A surface O atom (bonded to Si, and to Si of the adsorbate; 0.9 Å below the adsorbate-free surface's top heavy atom) beside reacted SiH(NMe2)3 (split into C4H13N2Si (on O) and C2H6N (on Si)) on dried amorphous SiO2, with strained, exposed Si and 1.4 free OH per nm² (coverage 0.69 per nm²) was studied in r2SCAN ΔSCF on r2SCAN+rVV10 geometries (remark: its lab check passed, but had no case like this; one small patch, and a learned potential made the glass; the surface is metastable, as it has a lower form; other products may be lower), where its core-level O 1s binding energy (from the vacuum level of the adsorbate-free surface, calibrated to one measured line) equals 537.62 eV, its core-level O 1s binding-energy shift (relative to the substrate's own line) equals -0.55 eV, its initial-state part of the O 1s shift (relative to the substrate's own line) equals -0.32 eV and its final-state (screening) part of the O 1s shift (relative to the substrate's own line) equals -0.23 eV.